{"compound": "Y5BiTe4", "space_group": "No. 71", "method": "r2SCAN+rVV10", "volume [Å³/atom]": 29.4}